First-principles data

Ru (elemental ruthenium) in P63/mmc, no. 194, ordered substitutional alloy with Ti occupying 1/16 of the Ru sites, neutral Ru15Ti cell of symmetry P-6m2 by r2SCAN => average cell edge a reduced to the host unit cell 2.707 Å, average lattice parameter c referred to the host unit cell 4.285 Å
W (wolfram) in Im-3m, no. 229, ordered substitutional alloy with Ir occupying 1/16 of the W sites, neutral W15Ir cell of symmetry Pm-3m by r2SCAN => average cell edge a reduced to the host unit cell 3.161 Å